{"formula": "InKO2", "sg": "R-3m", "case": "partner: Ag(001)", "xc": "a learned potential, on a structure that it relaxed and DFT didn't", "W_ad on Ag(001) (MLIP energies and geometry, not DFT-relaxed) [J m-2]": 0.53}